First-principles data

Zr3VN4 (Pmm2) | PBEsol | formation energy per atom -1.61 eV atom⁻¹
VRuIr6 (P4/mmm) | SCAN | electronic density of states near the Fermi level (within about 0.2 eV) 0.746 states/eV per atom